DFT results

r2SCAN+rVV10 with HSE06 band edges predicts that LiO(11-20) on top of ZnTe(110) has a barrier height for holes going from the film to the substrate of -2.39 eV and a barrier height for electrons going from the substrate to the film of -0.0657 eV.
r2SCAN+rVV10 with HSE06 band edges predicts that BiSe2(100) on top of GaSb(110) has a barrier height for holes going from the film to the substrate of -0.546 eV and a barrier height for electrons going from the substrate to the film of -0.217 eV.
r2SCAN+rVV10 gives the AgScSe2(0001)/Ta3N5(001) interface a work of separation per unit area of 1.35 J m⁻², a shortest distance across the interface of 2.18 Å and an interface dipole potential of -0.316 eV.
r2SCAN+rVV10 with HSE06 band edges gives ZnSe(110) on top of tetragonal GeO2(110) a barrier height for holes going from the film to the substrate of 3.23 eV and a barrier height for electrons going from the substrate to the film of 1.82 eV.
r2SCAN with HSE06 band edges predicts that a BaSn electrode on a-Al2O3 (remark: a learned potential made the glass; doubtful) has a p-type Schottky barrier of 5.07 eV.
r2SCAN+rVV10 predicts that Fm-3m NaBr(100) on Pnma SrHfO3(010) has a work of separation per unit area of 1.04 J m⁻², a shortest distance across the interface of 2.43 Å and an interface dipole potential of 1.12 eV.
r2SCAN+rVV10 with HSE06 band edges gives Mg(0001) on an InSe(0001) (P63/mmc) substrate (remark: this method failed a lab check: a barrier's change between two metals on one substrate) an n-type Schottky barrier of -0.320 eV and a p-type Schottky barrier of 1.44 eV.
r2SCAN+rVV10 gives the TiS2(0001)/CaSe(100) interface a work of separation per unit area of 0.392 J m⁻², a shortest distance across the interface of 3.14 Å and an interface dipole potential of 1.09 eV.
r2SCAN+rVV10 with HSE06 band edges gives Fm-3m Al(100) on P212121 Ag2SiO3(001) (remark: this method failed a lab check: a barrier's change between two metals on one substrate) an n-type Schottky barrier of 0.158 eV and a p-type Schottky barrier of 1.86 eV.
r2SCAN+rVV10 with HSE06 band edges gives GdScO3(110) on top of Sr3V2O8(0001) (remark: 4f levels left out) a barrier height for holes going from the film to the substrate of 1.45 eV and a barrier height for electrons going from the substrate to the film of 2.50 eV.
r2SCAN+rVV10 gives I4/mmm Sr4As2O(101) on R-3m Bi2Te3(0001) a work of separation per unit area of 0.592 J m⁻², a shortest distance across the interface of 2.65 Å and an interface dipole potential of -1.62 eV.
a dielectric-dependent hybrid with spin–orbit coupling gives the β-Ga2O3/β-Ga1.75In0.25O3 heterojunction on a (−201) β-Ga1.75In0.25O3 substrate (remark: this method failed a lab check: barrier for holes) a barrier height for holes going from the first layer to the second layer of -0.0569 eV.